Computed values

compound & space group & case & functional & remark & result \\
\hline
tetragonal intermetallic FePd2Pt & P4/mmm & - & r²SCAN & - & crystal density 13.29 g/cm³; formation energy with respect to competing phases 3 meV per atom; cohesion energy 4.85 eV/atom; density of states at the Fermi level 0.62 per eV per atom \\
orthorhombic YZr2NbO8 (yttrium zirconium niobium oxide) & Fmm2 & - & r²SCAN & - & crystal density 5.76 g/cm³; cohesion energy 7.29 eV/atom \\
triclinic WAl2As4 (tungsten aluminum arsenide) & P1 & - & r²SCAN+rVV10 & - & heat of formation -0.28 eV/atom \\
hexagonal Ti3N (titanium nitride) & P6222 & - & r²SCAN & - & heat of formation -1.02 eV/atom \\
triclinic FeP5Si3 & P1 & - & r²SCAN+rVV10 & - & crystal density 3.47 g/cm³; formation energy with respect to competing phases 54 meV per atom; cohesion energy 4.35 eV/atom; density of states at the Fermi level 0.03 per eV per atom \\
monoclinic AgF2MoO4P & P21/m & - & r²SCAN+rVV10 & - & cell volume per atom 12.9 Å^3/atom \\
BC8 Ge & - & - & r²SCAN & - & net magnetization 0.00 Bohr magnetons per atom \\
monoclinic HfMnNiSi2Ti & P21/m & - & r²SCAN+rVV10 & - & net magnetization 0.00 Bohr magnetons per atom \\
tetragonal Cd2AuGaS4 (cadmium gold gallium sulfide) & I-42m & - & AFQMC on cohesion (with the RPA's size correction) & - & atomisation energy per atom calculated with AFQMC 3.23 eV/atom; relative correlation contribution to the cohesive energy 43 % \\
rhombohedral LiNbMoB6 (lithium niobium molybdenum boride) & R3m & - & r²SCAN & - & rigidity modulus 242 GPa; E 555 GPa \\
K3DyF6 & P21/c & - & r²SCAN & 4f levels left out & calculated electronic band gap 7.38 eV \\
V3O4 & I4132 & (100) surface & r²SCAN & - & E_vac − E_VBM 3.17 eV \\
tetragonal Zr2CuSi (zirconium copper silicide) & I-4m2 & - & r²SCAN & the magnetic order is undecided & net magnetization 0.00 Bohr magnetons per atom \\
LaNiO3 & R-3c & - & r²SCAN & - & rigidity modulus 80 GPa; E 209 GPa \\
trigonal LuY7Cu8Ge8 (lutetium yttrium copper germanide) & P3m1 & spin-restricted & r²SCAN+rVV10 & - & heat of formation -0.77 eV/atom \\
Sr3BiMnFeSb2O12 & Cc & - & HSE & - & calculated min. direct gap 2.31 eV \\
Ta10Ir4Cu & P42/mnm & - & r²SCAN & - & net magnetization 0.00 Bohr magnetons per atom \\
Hf4S5 & I4/mmm & - & r²SCAN+rVV10 & - & cell volume per atom 18.2 Å^3/atom \\
Li4O3 & R3m & - & r²SCAN & - & cell volume per atom 8.1 Å^3/atom \\
orthorhombic GeSb2Sr5 & Pnma & - & HSE & - & calculated electronic band gap 0.86 eV \\
MAX-phase GaNTi2 & - & - & r²SCAN & - & rigidity modulus 121 GPa; E 294 GPa \\
trigonal Al2As3F15 & P31m & - & HSE & - & calculated min. direct gap 7.21 eV; calculated band-gap energy (incl. SOC) 7.11 eV \\
rhombohedral CoPt2IrTe6 (cobalt platinum iridium telluride) & R3m & - & r²SCAN+rVV10 & - & heat of formation -0.23 eV/atom \\
rhombohedral CoFe3O6 (cobalt iron oxide) & R3 & - & r²SCAN & - & rigidity modulus 93 GPa; E 244 GPa \\